Simulation summary

a free-standing (010) film of 6 cation layers cut from polar orthorhombic (Pca21) ZrO2, polar axis c, in-plane lattice relaxed, with areas as cut, bare by r2SCAN+rVV10 (remark: not checked against measurements) → mean d(M–O_2c) at the surface 1.98 Å, ⟨q_Bader⟩ of surface O_2c -1.22 e, mean d(M–O_4c) at the surface 2.24 Å, ⟨q_Bader⟩ of surface O_4c -1.38 e